First-principles data

SrCaAg in I4mm, (100) surface, 5.7 Å film by r2SCAN meta-GGA -> specific surface energy 0.66 J/m²
In3GaAsSb3 in R3m, (11-20) surface, 6.7 Å film by r2SCAN meta-GGA -> specific surface energy 0.49 J/m²
Fr2PtH2 in I4/mmm, (100) surface, 4.4 Å film by r2SCAN+SOC (remark: doubtful: it includes the strain energy of another functional's geometry) -> specific surface energy 0.31 J/m²
(010) Ru₃Ga₂Al surface in #65, t_film = 12.7 Å by HSE06 hybrid DFT (remark: doubtful: it includes the strain energy of another functional's geometry) -> specific surface energy 1.99 J/m²
(100) NiBi₄ surface in #125, t_film = 9.7 Å by GGA-PBEsol -> specific surface energy 0.48 J/m²
(101̄1) Ta₃Nb₄Co₆ surface in #166, t_film = 12.6 Å by HISS (remark: doubtful: it includes the strain energy of another functional's geometry) -> specific surface energy 3.29 J/m²
(110) Rb₃TaSe₂Po₂ surface in #42, t_film = 8.5 Å by DFT-LDA -> specific surface energy 0.25 J/m²
Sr2Ca4La in P3m1, (11-20) surface, 5.8 Å film by HSE06 hybrid DFT (remark: doubtful: it includes the strain energy of another functional's geometry) -> specific surface energy 0.47 J/m²